Formula, Case, Theory, Remark, Segregation energy relative to the film center (negative if favorable) [eV per La]
a free-standing (101) film of 6 cation layers cut from anatase (I41/amd) TiO2, "2×1 cell, bare, doped with 1 La for Ti and 1 interstitial H per 39 Å² cell, dopants in the second cation layer", r2SCAN+rVV10, this method missed its lab check, -0.183